With r2SCAN shifted to the HSE06 gap + SOC, we obtain for Pb$_{2}$P$_{2}$O$_{7}$ (P$\bar{1}$) a zero-frequency electronic refractive index of 1.91, a high-frequency dielectric constant of 3.65, a refractive index at 589 nm of 1.95, a Δn(λ → ∞) of 0.026, a Δn(589 nm) of 0.029 and an Abbe number (ν$_{d}$) of 32.
Calculations on Ca3UN4 (P2/c) with r2SCAN shifted to the HSE06 gap yield a zero-frequency electronic refractive index of 2.45, a high-frequency dielectric constant of 6.00, a refractive index at 589 nm of 2.60, a Δn(λ → ∞) of 0.138, a Δn(589 nm) of 0.163 and an Abbe number (ν$_{d}$) of 12.
Calculations on RbMnFeCl$_{5}$ (C2/c) with r2SCAN+U+rVV10 shifted to the HSE06 gap yield a zero-frequency electronic refractive index of 1.73, a high-frequency dielectric constant of 2.98, a refractive index at 589 nm of 1.76, a Δn(λ → ∞) of 0.026, a Δn(589 nm) of 0.028 and an Abbe number (ν$_{d}$) of 34.
Calculations on Li2BaAs2 (I4/mmm) with r2SCAN shifted to the HSE06 gap yield a zero-frequency electronic refractive index of 3.12, a high-frequency dielectric constant of 9.75, a refractive index at 589 nm of 3.30, a Δn(λ → ∞) of 0.541, a Δn(589 nm) of 0.476 and a threshold energy for direct absorption of 1 per micrometer of 1.17 eV.
Calculations on In2HfTeO8 (Cmmm) with r2SCAN shifted to the HSE06 gap yield a zero-frequency electronic refractive index of 1.97, a high-frequency dielectric constant of 3.87, a refractive index at 589 nm of 2.01, a Δn(λ → ∞) of 0.121, a Δn(589 nm) of 0.122 and an Abbe number (ν$_{d}$) of 29.
With r2SCAN+rVV10 shifted to the HSE06 gap, we obtain for ScTaS$_{4}$ (P2/m) a zero-frequency electronic refractive index of 3.29, a high-frequency dielectric constant of 10.8, a refractive index at 589 nm of 4.10, a Δn(λ → ∞) of 0.696, a Δn(589 nm) of 1.167 and a threshold energy for direct absorption of 1 per micrometer of 0.85 eV.
With r2SCAN+rVV10 shifted to the HSE06 gap, we obtain for MnIn$_{2}$Se$_{3}$S (P1) a zero-frequency electronic refractive index of 2.51, a high-frequency dielectric constant of 6.29, a refractive index at 589 nm of 2.79, a Δn(λ → ∞) of 0.052, a Δn(589 nm) of 0.132 and a threshold energy for direct absorption of 1 per micrometer of 2.22 eV.
With r2SCAN+rVV10 shifted to the HSE06 gap, we obtain for C8H16CuF6N4O4V (P2/c) a zero-frequency electronic refractive index of 1.61, a high-frequency dielectric constant of 2.60, a refractive index at 589 nm of 1.64, a Δn(λ → ∞) of 0.060, a Δn(589 nm) of 0.064 and an Abbe number (ν$_{d}$) of 34.
With r2SCAN+U shifted to the HSE06 gap, we obtain for Sr2Ni3F10 (C2/m) a zero-frequency electronic refractive index of 1.54, a high-frequency dielectric constant of 2.38, a refractive index at 589 nm of 1.55, a Δn(λ → ∞) of 0.006, a Δn(589 nm) of 0.006 and an Abbe number (ν$_{d}$) of 77.
With r2SCAN shifted to the HSE06 gap + SOC, we obtain for Li$_{4}$CaBi$_{2}$ (R$\bar{3}$m) a zero-frequency electronic refractive index of 3.25, a high-frequency dielectric constant of 10.6, a refractive index at 589 nm of 4.46, a Δn(λ → ∞) of 0.088, a Δn(589 nm) of 0.450 and a threshold energy for direct absorption of 1 per micrometer of 1.08 eV.
With r2SCAN shifted to the HSE06 gap, we obtain for BiMg$_{2}$GaO$_{6}$ (R3) a zero-frequency electronic refractive index of 2.09, a high-frequency dielectric constant of 4.37, a refractive index at 589 nm of 2.20, a Δn(λ → ∞) of 0.026, a Δn(589 nm) of 0.018 and an Abbe number (ν$_{d}$) of 10.
With r2SCAN+U+rVV10 shifted to the HSE06 gap, we obtain for α-Tl$_{4}$CrI$_{6}$ a zero-frequency electronic refractive index of 2.35, a high-frequency dielectric constant of 5.54, a refractive index at 589 nm of 2.49, a Δn(λ → ∞) of 0.001, a Δn(589 nm) of 0.005 and a threshold energy for direct absorption of 1 per micrometer of 3.16 eV.
Calculations on Ag$_{2}$SiSe$_{3}$ (Cmc2$_{1}$) with r2SCAN+rVV10 shifted to the HSE06 gap yield a zero-frequency electronic refractive index of 2.69, a high-frequency dielectric constant of 7.26, a refractive index at 589 nm of 3.08, a Δn(λ → ∞) of 0.086, a Δn(589 nm) of 0.164 and a threshold energy for direct absorption of 1 per micrometer of 1.86 eV.
With r2SCAN shifted to the HSE06 gap, we obtain for K$_{2}$YbP$_{4}$O$_{12}$ (I$\bar{4}$) a zero-frequency electronic refractive index of 1.58, a high-frequency dielectric constant of 2.51, a refractive index at 589 nm of 1.62, a Δn(λ → ∞) of 0.017, a Δn(589 nm) of 0.028 and a threshold energy for direct absorption of 1 per micrometer of 2.46 eV.
Calculations on Ba3La2UAs6 (C2/m) with r2SCAN+rVV10 shifted to the HSE06 gap yield a zero-frequency electronic refractive index of 3.40, a high-frequency dielectric constant of 11.6, a refractive index at 589 nm of 3.46, a Δn(λ → ∞) of 0.170, a Δn(589 nm) of 0.444 and a threshold energy for direct absorption of 1 per micrometer of 1.15 eV.
With r2SCAN+rVV10 shifted to the HSE06 gap, we obtain for C$_{6}$H$_{6}$CdN$_{4}$O$_{4}$ (P$\bar{1}$) a zero-frequency electronic refractive index of 1.83, a high-frequency dielectric constant of 3.33, a refractive index at 589 nm of 1.89, a Δn(λ → ∞) of 0.406, a Δn(589 nm) of 0.478 and an Abbe number (ν$_{d}$) of 15.
With r2SCAN shifted to the HSE06 gap, we obtain for K$_{2}$(N$_{3}$)Br (P4/mbm) a zero-frequency electronic refractive index of 1.71, a high-frequency dielectric constant of 2.93, a refractive index at 589 nm of 1.74, a Δn(λ → ∞) of 0.227, a Δn(589 nm) of 0.252 and an Abbe number (ν$_{d}$) of 30.
Calculations on Tl$_{2}$U$_{3}$HfO$_{12}$ (R$\bar{3}$m) with r2SCAN shifted to the HSE06 gap yield a zero-frequency electronic refractive index of 2.03, a high-frequency dielectric constant of 4.11, a refractive index at 589 nm of 2.09, a Δn(λ → ∞) of 0.018, a Δn(589 nm) of 0.007 and an Abbe number (ν$_{d}$) of 22.
Calculations on Cs$_{2}$Ag$_{2}$PbF$_{6}$ (C2/m) with r2SCAN shifted to the HSE06 gap yield a zero-frequency electronic refractive index of 1.68, a high-frequency dielectric constant of 2.81, a refractive index at 589 nm of 1.70, a Δn(λ → ∞) of 0.043, a Δn(589 nm) of 0.046 and an Abbe number (ν$_{d}$) of 31.
With r2SCAN shifted to the HSE06 gap, we obtain for Ho$_{2}$Cu$_{2}$O$_{5}$ (Pna2$_{1}$) a zero-frequency electronic refractive index of 1.97, a high-frequency dielectric constant of 3.89, a refractive index at 589 nm of 2.02, a Δn(λ → ∞) of 0.088, a Δn(589 nm) of 0.106 and an Abbe number (ν$_{d}$) of 26.
Calculations on Li$_{2}$SrMnBr$_{6}$ (R3) with r2SCAN+U+rVV10 shifted to the HSE06 gap yield a zero-frequency electronic refractive index of 1.84, a high-frequency dielectric constant of 3.37, a refractive index at 589 nm of 1.87, a Δn(λ → ∞) of 0.007, a Δn(589 nm) of 0.008 and an Abbe number (ν$_{d}$) of 33.
Calculations on LiPuSe$_{2}$ (R$\bar{3}$m) with r2SCAN shifted to the HSE06 gap yield a zero-frequency electronic refractive index of 2.51, a high-frequency dielectric constant of 6.28, a refractive index at 589 nm of 2.82, a Δn(λ → ∞) of 0.277, a Δn(589 nm) of 0.515 and a threshold energy for direct absorption of 1 per micrometer of 2.28 eV.
With r2SCAN+rVV10 shifted to the HSE06 gap, we obtain for Hg$_{2}$In$_{2}$PaI$_{6}$ (C2/m) a zero-frequency electronic refractive index of 2.20, a high-frequency dielectric constant of 4.84, a refractive index at 589 nm of 2.31, a Δn(λ → ∞) of 0.124, a Δn(589 nm) of 0.144 and a threshold energy for direct absorption of 1 per micrometer of 3.51 eV.
With r2SCAN shifted to the HSE06 gap, we obtain for AgRhSe$_{2}$ (P6$_{3}$/mmc) a zero-frequency electronic refractive index of 3.45, a high-frequency dielectric constant of 11.9, a refractive index at 589 nm of 4.30, a Δn(λ → ∞) of 0.053, a Δn(589 nm) of 0.943 and a threshold energy for direct absorption of 1 per micrometer of 1.55 eV.
With r2SCAN+rVV10 shifted to the HSE06 gap, we obtain for AgPuBr$_{6}$ (C2/m) a zero-frequency electronic refractive index of 2.47, a high-frequency dielectric constant of 6.10, a refractive index at 589 nm of 2.23, a Δn(λ → ∞) of 0.237, a Δn(589 nm) of 1.927 and a threshold energy for direct absorption of 1 per micrometer of 1.22 eV.
With r2SCAN+rVV10 shifted to the HSE06 gap, we obtain for CaLaCuSe$_{3}$ (Pnma) a zero-frequency electronic refractive index of 2.75, a high-frequency dielectric constant of 7.55, a refractive index at 589 nm of 3.20, a Δn(λ → ∞) of 0.049, a Δn(589 nm) of 0.228 and a threshold energy for direct absorption of 1 per micrometer of 1.96 eV.
With r2SCAN+U+rVV10 shifted to the HSE06 gap, we obtain for Hg$_{3}$MnBr$_{8}$ (R$\bar{3}$m) a zero-frequency electronic refractive index of 2.15, a high-frequency dielectric constant of 4.61, a refractive index at 589 nm of 2.25, a Δn(λ → ∞) of 0.050, a Δn(589 nm) of 0.053 and a threshold energy for direct absorption of 1 per micrometer of 3.20 eV.
Calculations on C$_{10}$H$_{14}$MnO$_{12}$ (C2/c) with r2SCAN+U+rVV10 shifted to the HSE06 gap yield a zero-frequency electronic refractive index of 1.74, a high-frequency dielectric constant of 3.02, a refractive index at 589 nm of 1.79, a Δn(λ → ∞) of 0.370, a Δn(589 nm) of 0.421 and an Abbe number (ν$_{d}$) of 20.
With r2SCAN shifted to the HSE06 gap, we obtain for Rb$_{2}$HPO$_{3}$ (Pnma) a zero-frequency electronic refractive index of 1.55, a high-frequency dielectric constant of 2.40, a refractive index at 589 nm of 1.56, a Δn(λ → ∞) of 0.008, a Δn(589 nm) of 0.010 and an Abbe number (ν$_{d}$) of 63.
With r2SCAN shifted to the HSE06 gap, we obtain for Ba3CeRe2N8 (P-3m1) a zero-frequency electronic refractive index of 2.63, a high-frequency dielectric constant of 6.89, a refractive index at 589 nm of 2.98, a Δn(λ → ∞) of 0.075, a Δn(589 nm) of 0.010 and a threshold energy for direct absorption of 1 per micrometer of 2.47 eV.
With r2SCAN+rVV10 shifted to the HSE06 gap, we obtain for C$_{9}$H$_{10}$HoN$_{3}$O$_{9}$ (P$\bar{1}$) a zero-frequency electronic refractive index of 1.74, a high-frequency dielectric constant of 3.03, a refractive index at 589 nm of 1.79, a Δn(λ → ∞) of 0.353, a Δn(589 nm) of 0.407 and an Abbe number (ν$_{d}$) of 22.
Calculations on KMg$_{4}$Bi$_{3}$ (P4/mmm) with r2SCAN+rVV10 shifted to the HSE06 gap yield a zero-frequency electronic refractive index of 3.30, a high-frequency dielectric constant of 10.9, a refractive index at 589 nm of 4.33, a Δn(λ → ∞) of 0.191, a Δn(589 nm) of 0.610 and a threshold energy for direct absorption of 1 per micrometer of 1.22 eV.